DFT results

Q: What does PBE0-D3(BJ)//ωB97X-D3(BJ) give for the gas-phase dissociation Ru(tBu-dad) → Ru + tBu-dad (tBu-dad: 1,4-di-tert-butyl-1,4-diazabutadiene) (remark: not checked against measurements; a ground state's spin is unsure; an atom's spin-orbit lowering may be too small)?
A: The bond dissociation energy D_0 is 2.39 eV.

Task: estimate the ωB97M-V//ωB97X-D3(BJ) result for the gas-phase dissociative ionization e⁻ + TiF4(thf) → TiF3(thf) + F⁺ + 2 e⁻ (thf: tetrahydrofuran) (remark: not checked against measurements).
Answer: thermodynamic threshold (T = 0 K) 22.68 eV

Q: What does PBEsol ΔSCF on r2SCAN+rVV10 geometries give for a surface Ti atom (bonded to 5 Si, and to O of the adsorbate; level with the adsorbate-free surface's top heavy atom) beside reacted O2 (split into 2 × O (on Si and Ti)) on bare C54-TiSi2(001) (coverage 0.64 per nm²) (remark: its lab check passed, but had no case like this; the thin slab distorts; the surface is metastable, as it has a lower form; its calibration, in a metal, may not carry over; other products may be lower)?
A: The Ti 2p3/2 binding energy (referenced to the Fermi level, calibrated to one measured line) is 454.30 eV.

Task: estimate the r2SCAN result for wurtzite AlN co-doped with Zn (25% of cation sites) and Hf (25% of cation sites) (stress-free, one quasi-random Al24Zn12Hf12N48 cell, uniform polarization reversal through the layered hexagonal structure) (remark: the same calculation in r2SCAN+rVV10 missed its lab check; real films switch at far lower fields).
Answer: E$_{c}$ (intrinsic, max. path slope, forward) 14.7 MV/cm and homogeneous-switching coercive field from the path's steepest slope, backward 16.1 MV/cm

Q: What does RPBE give for interstitial S solute at the asymmetric 52.2° Σ75 (3 -4 0)/(2 -11 10) boundary in fcc Cu (site ranked 9 of 62 from the most stable by a learned potential, 1.04 solute atoms per nm²) (remark: not checked against measurements; the solute changed the boundary's structure)?
A: The segregation energy E$_{seg}$, referenced to the lowest-energy site in bulk Cu (negative means segregation is favorable) is -0.67 eV.

Task: estimate the HSE06 result for a platinum atom occupying a gallium lattice site (Pt$_{\mathrm{Ga}}$) in InGaZnO$_{4}$ (indium gallium zinc oxide) [P2/m] (with its cations ordered, net spin 0 μB at charge +1 and 1 μB at charge 0) (remark: such values missed their lab check).
Answer: ΔE$_{rel}$ at q = +1, initial geometry q = 0 1.08 eV, S (q = +1, from the q = 0 geometry) 23, effective phonon energy ħΩ in charge state +1, along the +1/0 configuration coordinate 42 meV, ΔE$_{rel}$ at q = 0, initial geometry q = +1 1.11 eV, S (q = 0, from the q = +1 geometry) 27 and effective phonon energy ħΩ in charge state 0, along the +1/0 configuration coordinate 36 meV

Task: estimate the scalar-relativistic CCSD(T) result for an isolated pair of neutral Fe and Os atoms (lowest electronic state found, spin-unrestricted) (remark: less sure, as one determinant describes the pair poorly; unlike r2SCAN's).
Answer: net number of unpaired spins at a separation of 1.6 Å 2

Task: estimate the scalar-relativistic r2SCAN result for the isolated neutral C–Ag diatomic system (lowest electronic state found, positive if the Ag end is positive).
Answer: dipole moment at a separation of 1.6 Å 2.62 D and dipole moment at a separation of 1.8 Å 3.23 D

Q: What does RPBE ΔSCF on r2SCAN+rVV10 geometries give for a C atom (bonded to 3 H and B, and to Ru of the surface; one of 2 alike) of intact adsorbed BMe3 on clean (110)-oriented RuAl surface (coverage 1.00 per nm²) (remark: its lab check passed, but had no case like this)?
A: The C 1s binding energy (referenced to the Fermi level, calibrated to one measured line) is 283.70 eV.

Task: estimate the harmonic transition-state theory on optB88-vdW//rev-vdW-DF2 result for the reaction [CH3][N]1[Si]2[N]([CH3])[C]12[CH3]* → cyclo[C(CH3)(NCH3)N(CH3)Si]* on Ru(10-11) (remark: the same calculation in rev-vdW-DF2 missed its lab check on barriers; a bond is so stretched that an adsorbate may be little more than its pieces; further bonds break past the saddle).
Answer: base-10 logarithm of the forward reaction rate constant in s⁻¹ at 200 °C 13.0, base-10 logarithm of the forward reaction rate constant in s⁻¹ at 300 °C 13.1 and base-10 logarithm of the forward reaction rate constant in s⁻¹ at 400 °C 13.1

Task: estimate the r2SCAN+rVV10//rev-vdW-DF2 result for atomic N adsorbed on Ni(111) (remark: the same calculation in rev-vdW-DF2 missed its lab check).
Answer: formation energy (reference species: NH$_{3}$(g), H$_{2}$(g)) 0.75 eV

Q: What does CCSD(T)//ωB97X-D3(BJ) give for the gas-phase dissociative electron attachment e⁻ + AsH(SiH3) → AsH⁻ + SiH3 (remark: not checked against measurements)?
A: The thermodynamic threshold (T = 0 K) is 1.48 eV.